DFT results

According to LDA, Ag<sub>2</sub>Al<sub>2</sub>S<sub>3</sub>Te (C2, #5) has a conduction-band effective mass of 0.19 m_0.

According to LDA, AsGePZn (Cc, #9) has a directional harmonic mean hole mass ⟨1/m<sub>h</sub>*⟩⁻¹ of 0.105 m_0.

At the PET-MAD-S 1.6 (machine-learned potential) level, CuP<sub>2</sub>Si (I-42d, #122) (remark: without LO-TO splitting) shows a highest Γ-point phonon frequency of 446 cm^-1.

At the HISS level, Ga<sub>2</sub>IrSc (Cmcm, #63) (at a pressure of 3 GPa) (remark: without LO-TO splitting) shows a highest Γ-point phonon frequency of 248 cm^-1.

At the r²SCAN level, C16 Zr2Ni (I4/mcm) (+0.75% uniaxial strain along [110]) shows a mean lateral strain ε<sub>lat</sub> of -0.352 %.

At the GGA-PBEsol level, Al4PAsSb2 (Pmm2) (remark: doubtful) shows a low-frequency dielectric constant of 13.

At the HSE level, V<sub>2</sub>W (I4/mmm, #139) shows an electronic DOS in a window of about ±0.2 eV centered on the Fermi energy of 0.966 states/eV per atom and an average Fermi velocity of 5.041 10⁵ m/s.

At the r²SCAN level, AsCa<sub>4</sub>ClS<sub>2</sub> (I4/mmm, #139) shows a minimum optical phonon frequency ω<sub>min</sub> at the Γ point (imaginary modes negative) of 106.8 cm^-1, a mean κ<sub>lat</sub> (T = 300 K) of 9.390 W/m·K, a basal-plane (⊥ c) lattice thermal conductivity at T = 300 K of 10.92 W/m·K, a c-axis lattice thermal conductivity at 300 K of 6.322 W/m·K and a lattice thermal conductivity (κ<sub>xx</sub> + κ<sub>yy</sub> + κ<sub>zz</sub>)/3 at 300 K with one isotope per element of 9.617 W/m·K.